Formula & Space group & Functional & Result \\
\hline
UPb$_2$Cs$_2$Te$_6$ & C2/m, No. 12 & r2SCAN+rVV10 & energy above hull 97 meV/atom; cohesive energy 3.40 eV/atom; density 5.89 g/cm³; formation energy with spin-orbit coupling -0.774 eV/atom \\
InPd$_5$Mg$_4$ & P4/mmm, No. 123 & DFT (r2SCAN) & interband ε2 (3 eV) 6.2; interband ε2 (5 eV) 4.9 \\